Formula; Symmetry; Theory; Result
Br1 K1 O2 Se1; P21/m, no. 11; HSE06; theoretical band gap 2.72 eV
K2 Pd1 Te2; Immm, no. 71; PET-OMat-S (machine-learned potential); atomic volume 33.5 Å³ per atom